## Pu(HF$_{2}$)F$_{3}$ in C2/c, #15
r2SCAN+rVV10 results
layer spacing in the crystal: 3.36 Å
shortest contact between layers: 2.59 Å